Simulation summary

Q: What does DFT (PBEsol) give for Al7P4As3 (space group R3)?
A: The cell volume per atom is 21.4 Å³ per atom.

Task: estimate the HSE06 hybrid DFT result for dihafnium sulfide (space group P63/mmc) (+2.4% strain along the [11-20] axis, no transverse cell relaxation).
Answer: lowest ω_opt(Γ) (< 0 if imaginary) 78.47 1/cm

Q: What does DFT (PBEsol) give for GaZnLa2 (space group P4/mmm)?
A: The formation energy from the elements is -0.42 eV atom⁻¹.

Task: estimate the r²SCAN+D3(BJ) result for Ti3S3Se2Te (space group R3) (+1.2% uniaxial strain along [0001]).
Answer: cell length a 6.059 angstrom, unit-cell edge length c 18.45 angstrom, crystal density 4.462 g cm⁻³, average nearest-neighbor distance 2.475 angstrom, shortest Ti–X distance (X in the first shell) 2.395 angstrom and d_max from Ti to its first coordination shell 2.772 angstrom